First-principles data

r2SCAN+rVV10 predicts that the reaction As (adatom) + P (top layer) → As (top layer) + P (adatom) (an adatom's exchange into the top layer) on clean (110)-oriented InP surface (surface cell area 1.47 nm²) (remark: not checked against measurements) has a ΔrE of 0.32 eV and a ΔE_rxn, product at the best site found of -0.01 eV.

RPBE//rev-vdW-DF2 predicts that Al(CH3)Br* dissociation into AlBr* and CH3* on Mo(110) (remark: this method puts whole depositions too far uphill; a bond is so stretched that an adsorbate may be little more than its pieces) has a ΔEr (each adsorbed species calculated separately) of 0.08 eV.

r2SCAN+rVV10 gives the reaction Cl* + H* → HCl(g) (recombinative desorption) at the two atoms of one dimer (In-Cl and P-H) on otherwise bare InP(001)(2×4) mixed-dimer surface (surface cell area 2.77 nm²) (remark: not checked against measurements) a reaction energy with products at infinite separation of 1.59 eV.

r2SCAN+rVV10//rev-vdW-DF2 predicts that the reaction C6H6* → cyclo[CCHCHCHCHCH]* + H* on Si-terminated tetragonal WSi2(112) (remark: not checked against measurements) has a ΔEr (each adsorbed species calculated separately) of -0.38 eV.